rev-vdW-DF2 gives the band of the symmetric N-C stretch of CH3 bonded to N (3 modes per cell) at the reacting site after the step Zn-O-H* + Hf(NMe2)4 → Zn-O-Hf(NMe2)3* + HNMe2 (earlier: ZnMe2 binds at O-H and loses Me as CH4, then H2O replaces the grafted group's Me with OH, releasing CH4) on hydroxylated (101) face of α-cristobalite SiO2 with 4.9 OH nm⁻² present as single silanols (in-plane cell area of 1.6 nm²) (remark: not checked against measurements; the product may have lower forms) a per-cell infrared absorption intensity for light polarized normal to the surface of 16 km/mol.

r2SCAN+rVV10 predicts that the band of the rock of CH3 bonded to N (the 2nd highest in wavenumber of 3 such; one mode per cell) at the reacting site after the step SiMe3(NMe2) → SiMe3* + NMe2* on uncovered MgO(100) (in-plane cell area of 1.4 nm²) (remark: not checked against measurements; the product may have lower forms) has a per-cell infrared absorption intensity for light polarized normal to the surface of 7.9 km/mol.

rev-vdW-DF2 predicts that the band of the antisymmetric deformation of CH3 bonded to C (2 modes per cell) at the reacting site before the step Et* + H* → C2H6 (earlier: C2H6 dissociates at a bond to H) on bare ruthenium (0001) substrate (in-plane cell area of 1.0 nm²) (remark: not checked against measurements) has a per-cell infrared absorption intensity for light polarized normal to the surface of 0.6 km/mol.

DFT-PBEsol gives the band of the C-N stretch of N bonded to C and Mo (mixed with the symmetric Mo-N stretch of N bonded to C and Mo; the highest in wavenumber of 3 such; one mode per cell) at the reacting site after the step Si-H* + Mo(NtBu)2(NMe2)2 → Si-Mo(NtBu)2(NMe2)* + HNMe2 on H-saturated Si(100)-2×1 (two H per dimer, one on each Si) (in-plane cell area of 1.2 nm²) (remark: not checked against measurements; the product may have lower forms) a per-cell infrared absorption intensity for light polarized normal to the surface of 23 km/mol.

DFT-PBEsol predicts that the band of the bend of NH bonded to Hf and two Si (the higher in wavenumber of 2 such; one mode per cell) at the reacting site after the step N-H* + Hf(NMe2)4 → N-Hf(NMe2)3* + HNMe2 on a-Si3N4 surface model with NH2 and NH terminations (areal densities of 4.3 and 4.3 nm⁻², respectively) (in-plane cell area of 1.2 nm²) (remark: not checked against measurements; one small patch, and a learned potential made the glass; the product may have lower forms) has a per-cell infrared absorption intensity for light polarized normal to the surface of 0.1 km/mol.

r2SCAN+rVV10 gives the band of the symmetric Ga-C stretch of CH3 bonded to Ga (one mode per cell) at the reacting site after the step GaMe3 → GaMe2* + Me* on bare iridium (111) substrate (in-plane cell area of 1.0 nm²) (remark: not checked against measurements; the product may have lower forms) a per-cell infrared absorption intensity for light polarized normal to the surface of 2.9 km/mol.

r2SCAN+rVV10 predicts that the band of the antisymmetric C-H stretch of CH3 bonded to O (2 modes per cell) at the reacting site before the step OMe* → H2C=O* + H* (earlier: OMe is adsorbed alone) on bare molybdenum (110) substrate (in-plane cell area of 1.1 nm²) (remark: not checked against measurements) has a per-cell infrared absorption intensity for light polarized normal to the surface of 0.1 km/mol.

DFT-PBEsol predicts that the band of the Ga-O stretch of O bonded to Ga, In and Zn (mixed with the Zn-O stretch of O bonded to two Ga and two Zn; one mode per cell) at the reacting site after the step O-H* + ZnEt2 → O-ZnEt* + C2H6 on amorphous InGaZnO4 with 6.9 OH per nm² (1.2 nm² cell) (remark: not checked against measurements; one small patch, and a learned potential made the glass; the product may have lower forms; less sure, as it couples to atoms that were held) has a per-cell infrared absorption intensity for light polarized normal to the surface of 13 km/mol.